We ran PBEsol on MgScIrPt in P4mm and found that its resistivity times mean free path, ρλ (in the basal plane) is 34.11 10⁻¹⁶ Ω m², its resistivity times mean free path, ρλ (along c) is 19.21 10⁻¹⁶ Ω m² and its Poisson's ratio (Hill average) is 0.331. We ran r2SCAN on MgTa2C in R-3m and found that its resistivity times mean free path, ρλ (in the basal plane) is 28.12 10⁻¹⁶ Ω m² and its resistivity times mean free path, ρλ (along c) is 27.21 10⁻¹⁶ Ω m². When CaScCu2Al2 in P-3m1 is calculated with PBEsol, the resistivity times mean free path, ρλ (in the basal plane) is 13.85 10⁻¹⁶ Ω m², the resistivity times mean free path, ρλ (along c) is 18.10 10⁻¹⁶ Ω m², the Poisson's ratio (Hill average) is 0.230, the longitudinal speed of sound in a polycrystal is 5.642 km/s, the transverse speed of sound in a polycrystal is 3.340 km/s and the elastic Debye temperature is 415.1 K. We ran r2SCAN on HfTaN in P3m1 (lattice fixed to that of HfZrN) and found that its resistivity times mean free path, ρλ (in the basal plane) is 30.08 10⁻¹⁶ Ω m² and its resistivity times mean free path, ρλ (along c) is 22.06 10⁻¹⁶ Ω m². We ran PBEsol on TaCu2Al3 in P4/mmm and found that its resistivity times mean free path, ρλ (in the basal plane) is 11.73 10⁻¹⁶ Ω m², its resistivity times mean free path, ρλ (along c) is 12.95 10⁻¹⁶ Ω m², its Poisson's ratio (Hill average) is 0.309, its longitudinal speed of sound in a polycrystal is 5.439 km/s, its transverse speed of sound in a polycrystal is 2.857 km/s and its elastic Debye temperature is 394.7 K. When Lu2C in P-3m1 is calculated with r2SCAN+D3(BJ)-ATM, the resistivity times mean free path, ρλ (in the basal plane) is 20.43 10⁻¹⁶ Ω m² and the resistivity times mean free path, ρλ (along c) is 42.84 10⁻¹⁶ Ω m². When RhPt in R-3m is calculated with r2SCAN, the resistivity times mean free path, ρλ (in the basal plane) is 3.614 10⁻¹⁶ Ω m² and the resistivity times mean free path, ρλ (along c) is 3.527 10⁻¹⁶ Ω m². We ran PBEsol on NbTiGe in I4/mmm and found that its resistivity times mean free path, ρλ (in the basal plane) is 10.73 10⁻¹⁶ Ω m², its resistivity times mean free path, ρλ (along c) is 31.77 10⁻¹⁶ Ω m², its Poisson's ratio (Hill average) is 0.297, its longitudinal speed of sound in a polycrystal is 6.104 km/s, its transverse speed of sound in a polycrystal is 3.282 km/s and its elastic Debye temperature is 433.0 K. We ran PBEsol on HfTa2 in P6/mmm and found that its resistivity times mean free path, ρλ (in the basal plane) is 6.353 10⁻¹⁶ Ω m² and its resistivity times mean free path, ρλ (along c) is 10.61 10⁻¹⁶ Ω m². We ran PBEsol on Ca2Ag in I4/mcm and found that its resistivity times mean free path, ρλ (in the basal plane) is 14.47 10⁻¹⁶ Ω m², its resistivity times mean free path, ρλ (along c) is 15.56 10⁻¹⁶ Ω m², its Poisson's ratio (Hill average) is 0.314, its longitudinal speed of sound in a polycrystal is 3.771 km/s, its transverse speed of sound in a polycrystal is 1.965 km/s and its elastic Debye temperature is 211.3 K. When Sc2AuZn in P4/mmm is calculated with r2SCAN, the resistivity times mean free path, ρλ (in the basal plane) is 28.81 10⁻¹⁶ Ω m² and the resistivity times mean free path, ρλ (along c) is 12.02 10⁻¹⁶ Ω m². When Ba2Sr2Ag in P4/mmm is calculated with PBEsol, the resistivity times mean free path, ρλ (in the basal plane) is 32.69 10⁻¹⁶ Ω m², the resistivity times mean free path, ρλ (along c) is 28.36 10⁻¹⁶ Ω m², the Poisson's ratio (Hill average) is 0.281, the longitudinal speed of sound in a polycrystal is 2.680 km/s, the transverse speed of sound in a polycrystal is 1.479 km/s and the elastic Debye temperature is 133.1 K.